With DD-RSH-CAM, we obtain for KCdN3O6 in R3 a calculated widest gap near the Fermi level of 7.138 eV and a calculated gap between filled and empty levels of 7.138 eV. With r²SCAN0, we obtain for Li substituting for Na in NaC (sodium carbide) in #71 (site fraction 1/16) a calculated widest gap near the Fermi level of 5.625 eV and a calculated gap between filled and empty levels of 5.625 eV. With HSE06, we obtain for Te substituting for Sb (site 4 of 6) in In5Al3Sb8 in Amm2 (1 in 16) a calculated widest gap near the Fermi level of 0.729 eV and a calculated gap between filled and empty levels of 0.000 eV. With r2SCAN, we obtain for ordered Mg0.75Cd0.25S in #215 a calculated widest gap near the Fermi level of 3.285 eV and a calculated gap between filled and empty levels of 3.285 eV. With r²SCAN+rVV10, we obtain for Cd substituting for Ga (site 1 of 8) in Ga8TeSe4S3 in P3m1 (1 in 24) a calculated widest gap near the Fermi level of 0.872 eV and a calculated gap between filled and empty levels of 0.000 eV. With r²SCAN+D4, we obtain for a neutral Ga-on-Zn antisite defect in LiZn2GaSe4 in #121 (cell size N_atoms = 40) a calculated widest gap near the Fermi level of 1.974 eV and a calculated gap between filled and empty levels of 0.000 eV. With HSE06, we obtain for a neutral Gd vacancy defect in Gd3Cu3Sb4 in #220 (cell size N_atoms = 40) (remark: doubtful) a calculated widest gap near the Fermi level of 0.505 eV. With B1WC, we obtain for Ca4TiN4 in #2 a calculated widest gap near the Fermi level of 2.535 eV and a calculated gap between filled and empty levels of 2.535 eV. With mBJ, we obtain for ordered In0.2Al0.8Sb in #119 a calculated widest gap near the Fermi level of 1.567 eV and a calculated gap between filled and empty levels of 1.567 eV. Calculations on K2NaInSb2 in #64 with HSE06 yield a calculated widest gap near the Fermi level of 1.222 eV and a calculated gap between filled and empty levels of 1.222 eV. Calculations on Sb substituting for Ge (site 2 of 3) in TiGe3O8 in #47 (site fraction 1/9) with PBEsol (remark: doubtful) yield a calculated widest gap near the Fermi level of 1.327 eV. With LDA, we obtain for Ge substituting for S (2-fold site) in stibnite antimony trisulfide (site fraction 1/24) a calculated widest gap near the Fermi level of 0.659 eV and a calculated gap between filled and empty levels of 0.659 eV. When undoped Sb2S3 (Pnma) is measured, the band gap is 1.7 eV (0 K).